Simulation summary

Crystal & Space group & Case & Functional & Result \\
\hline
TiTl$_2$LiCl$_6$ & P$\bar{3}$m1, #164 & - & PET-OMat-S (machine-learned potential) & elastic constant C11 21.00 GPa; elastic constant C12 7.47 GPa; elastic constant C13 0.30 GPa; elastic constant C33 26.11 GPa; elastic constant C44 -0.79 GPa \\
InCuPd$_4$ & C2/m, #12 & (100) facet, 12.5-Å-thick slab & r²SCAN & density of states within about 0.2 eV of the Fermi level 0.466 states/eV per atom \\